Computed values

According to rev-vdW-DF2, the dissociation of adsorbed MoO<sub>2</sub>F<sub>2</sub> into adsorbed MoOF<sub>2</sub> and O on Mo(321) (remark: it probably has a faster way to split) has a d<sub>TS</sub>(Mo-O), breaking bond of 2.71 Å, a magnitude of the imaginary frequency at the transition state in the rigid-slab approximation of 131 cm-1, a net Bader charge of the adsorbate at the transition state of -2.31 e and a zero-point energy contribution to the forward activation barrier of -0.02 eV.